formula  space group  case  method  calculated VBM–CBM gap [eV]
Sr2AuN  R-3m  -  LDA  0.47
TaNb2Mo  Immm  on the lattice of HfNb2Mo  HSE12s  0.00
Mg3Y6Al2In  Immm  +1.5% shear strain between [010] and [001]  WC  0.00
TaRuIrCu  Pmmm  -  SOGGA  0.00